Calculated properties

θ-TaN (space group P-6m2), interstitial He, in the lowest form on its migration path; RPBE (remark: not checked against measurements); relaxation volume 5.0 Å³
[Ni(HO₂)(H₂O)₅]²⁺/[Ni(HO₂)(H₂O)₅]⁺ couple in aqueous solution, ligand, in any protonation state: peroxide; r2SCAN-D4/SMD//B3LYP-D4 with no outer waters and a literature proton hydration energy (remark: the same calculation in ωB97M-V/SMD missed its lab check; the method's mean absolute error on like measurements is 0.26 V; a ligand is largely a radical, so the oxidation state is only formal); standard reduction potential on the SHE scale 0.89 V
rhombohedral bismuth(III) telluride (space group R-3m), iodine atom occupying a tellurium lattice site, 3a site, CN = 6 (Bi), d_avg = 3.27 Å; r2SCAN+rVV10 with HSE06 band edges (remark: a further charge may be stable; this method missed its lab check); highest stable charge state 1 e; lowest stable defect charge state 0.00 e
TiSi growth by thermal ALD from sequential pulses of TiBr₄ and SiH₃CH₃ on Si-terminated TiSi(210) (indexed with b < c < a), doses: 10 Pa for 2 s then 100 Pa for 10 s, with 5 s purges; a mean-field microkinetic model on optB88-vdW//rev-vdW-DF2 (worse than guessing on published processes) (remark: this model missed its lab check; saturation is unsure, as dense layers rebuild the surface; no growth of TiSi, with solid C favoured; that may be false, as this functional puts deposition too far uphill); net Si growth per cycle at 100 °C 0.00 atoms/nm²; net Ti growth per cycle at 100 °C 0.00 atoms/nm²; net Si growth per cycle at 200 °C 0.00 atoms/nm²; net Ti growth per cycle at 200 °C 0.00 atoms/nm²; net Si growth per cycle at 300 °C 0.00 atoms/nm²; net Ti growth per cycle at 300 °C 0.00 atoms/nm²
amorphous InGaZnO_x (In/Ga/Zn molar ratio 1/3/2), O atom (bonded to 2 In and 1 Ga; 3.05 Å from the defect) at an O vacancy (charge 0; the missing O was bonded to 2 In, 1 Ga and 1 Zn; nearest metals In at 1.8 Å, Zn at 1.9 Å, In at 2.3 Å, Zn at 3.2 Å and Ga at 3.2 Å); HSE06 on r2SCAN geometries (remark: such values missed their lab check; a learned potential made the glass; includes a lasting rearrangement of the glass); C_Q (e²qQ/h) of ¹⁷O 5.79 MHz
adsorbed SiH₂I₂ on clean In₀.₅Ga₀.₅As(110), coverage 0.69 per nm², reacted: split into SiH2I (on As) and I (on In), 1 I-Si bond opened; ωB97M-V//r2SCAN+rVV10 (remark: the same calculation in r2SCAN+rVV10 missed its lab check; the alloy is an ordered stand-in; other products may be lower); adsorption energy of the reacted state relative to the gas-phase molecule (negative if exothermic) -1.96 eV
In-Ga-O in the amorphous phase (In:Ga at. ratio 3:1), O atom (bonded to 2 In and 2 Ga at 2.00 to 2.16 Å), quenched, defect-free, sample ID 6; r2SCAN with semicore states (remark: such values missed their lab check; a learned potential made the glass); C_Q (e²qQ/h) of ¹⁷O -1.63 MHz
adsorbed NO on clean GaN(10-10), adsorbed as the whole molecule, 1.01 per square nanometre; r2SCAN+rVV10; surface deformation energy 0.57 eV; E(adsorbate in adsorbed geometry) − E(relaxed free adsorbate) 1.50 eV; E_int between the deformed adsorbate and surface -3.13 eV; nonlocal correlation contribution to the adsorption energy (dispersion) -0.14 eV; change in vibrational zero-point energy (ZPE) due to adsorption 0.06 eV; largest harmonic wavenumber of the adsorbed species 1034 cm^-1
Ga-Zn-O in the amorphous phase (Ga:Zn at. ratio 1:1), Zn atom (with a share of the trapped electrons; neighbours O at 1.89 and 2.01 Å; nearest metal Ga at 2.32 Å; 2.31 Å from the defect) at interstitial H (charge -1; as a hydroxyl; nearest metals Zn at 2.3 Å, Zn at 2.4 Å, Ga at 2.6 Å, Zn at 2.9 Å and Ga at 2.9 Å); LAK on r2SCAN geometries (remark: such values missed their lab check; a learned potential made the glass; metals trap two of the electrons; includes a lasting rearrangement of the glass); C_Q (e²qQ/h) of ⁶⁷Zn 47.8 MHz; quadrupolar asymmetry 0.66
HfF4(100), reaction Hf(CH3COO)3* + F* + CH3COOH(g) → Hf(CH3COO)4* + HF(g) at a top Hf atom (originally bonded to 6 F), 1.52 nm² cell; rev-vdW-DF2//r2SCAN+rVV10 (remark: not checked against measurements; a state may be metastable); reaction energy of the ligand uptake step 0.96 eV
Nb2N (space group P-31m), Sc migration by the vacancy mechanism, on Nb's site, paired with a vacancy of Nb; r2SCAN; Bader charge on Sc at the saddle point 1.51 e; Sc magnetic moment at the saddle point 0 μ_B; relaxation volume at the saddle point 0.6 Å³; d_min(Sc-N) at the TS 2.17 angstrom
m-zirconium dioxide, carbon atom occupying an oxygen lattice site, O site, CN = 3 (Zr), d_avg = 2.09 Å, M = 1 μB (q = +3), 2 μB (q = +2); DD-r2SCAN (remark: it has rearranged away from the named sites; one charge is never the lowest (negative U); the spin is unsure; such values missed their lab check); structural relaxation energy of the q = +3 state from the atomic positions of the q = +2 state 2.08 eV
molecule of H₂ occupying an interstice in an amorphous oxide of In and Ga in the atomic ratio 1:2, sites beside voids, averaged; HISS (remark: a learned potential made the glass; not checked against measurements); minimum energy barrier for one H₂ hop to another site at charge 0 0.91 eV
gaseous Cu(nacnac)(CNMe), name: (N,N'-dimethyl-2,4-pentanediiminato)(methyl isocyanide)copper; ωB97M-V//ωB97X-D3(BJ) (remark: not checked against measurements; the ion is at best metastable); VDE of the anion 0.54 eV
gaseous butylamine (BuNH2), N atom (bonded to 2 H and C), isolated molecule; CCSD(T) with a fixed core hole on r2SCAN+rVV10 geometries; N 1s chemical shift referenced to the nitrogen atom bonded to 3 H in the free NH₃ molecule -0.70 eV
wurtzite aluminum nitride, yttrium atom occupying an aluminum lattice site next to a vacant nitrogen site, charge -2, spin 1/2, about Cs symmetry, nucleus: Al with 3 N at 1.93 to 1.98 Å, 2.8 Å from the atom with the most spin; DD-PBE0 on HSE06 geometries (remark: the isotropic part lacks core polarization); ²⁷Al isotropic hyperfine coupling constant -58.9 MHz; ²⁷Al dipolar hyperfine coupling b (A∥ = a_iso + 2b) -3.80 MHz